Simulation summary

| compound | symmetry | method | remark | result |
|---|---|---|---|---|
| cubic MnPtBe2 intermetallic | Fm-3m, #225 | DFT (r2SCAN) | - | net magnetization 0.87 μB per atom |
| Dy2MgTiO6 | P21/c | hybrid DFT (HSE06) | 4f levels left out | calculated band gap 5.00 eV |
| Li8TaNb7O24 | R3 | PBE0 | - | net magnetization 0.00 μB per atom |
| YIr3B2 | P6/mmm | DFT (r2SCAN) | - | bulk modulus B0 264 GPa |